{"compound": "monoclinic HfO2", "space_group": "P21/c", "system": "Si on Hf's site next to W on Hf's site, charge +2, atom: Si with 4 O at 1.64 to 1.72 Å, part of the defect", "method": "r²SCAN ΔSCF", "remark": "such values missed their lab check; the frozen core may make Si's shifts 10 to 20% too large", "Si 2p BE shift referenced to the silicon-on-hafnium defect with charge 0 [eV]": 0.26, "initial-state contribution to the Si 2p core-level shift relative to substitutional Si on the Hf site in charge state 0 [eV]": 0.22, "final-state screening term in ΔEB(Si 2p) relative to Si_Hf(q = 0) [eV]": 0.04}